Calculated properties

compound  space group  case  functional  ordering energy from an MLIP-based cluster expansion [meV/atom]
hexagonal V2Mo4N7  P6_3mc, no. 186  pair: Mo V  PET-OMATPES, in a cluster expansion on structures that the potential relaxed and DFT didn't  12
Cu5Si  C2/m  pair: Cu Si  PET-MAD, in a cluster expansion on structures that the potential relaxed and DFT didn't  22
hexagonal Hf8Tl3Pb3B4Bi2  P-6m2, no. 187  pair: Bi Pb  PET-MAD, in a cluster expansion on structures that the potential relaxed and DFT didn't  0.0